Calculated properties

amorphous SiO₂ surface model (OH coverage = 4.1 nm⁻²), band of the antisymmetric C-H stretch of CH2 bonded to C and N (2 modes per cell) at the reacting site before the step O-H* + O-Hf(NEtMe)3* → (O)2Hf(NEtMe)2* + HNEtMe (earlier: Hf(NEtMe)4 binds at O-H and loses NEtMe as HNEtMe), 1.5 nm² cell | r2SCAN+rVV10 (remark: not checked against measurements; one small patch, and a learned potential made the glass) | IR intensity per cell with the field normal to the surface 8.4 km/mol
amorphous InGaZnO₄ generated with a cooling rate of 270 K/ps, Zn atom (bonded to 4 O at 1.92 to 2.02 Å) (the lower in coupling of 2 such), defect-free, quenched sample 1 | HSE06 on r2SCAN geometries (remark: such values missed their lab check; a learned potential made the glass) | nuclear quadrupole coupling constant C_Q of ⁶⁷Zn -21.5 MHz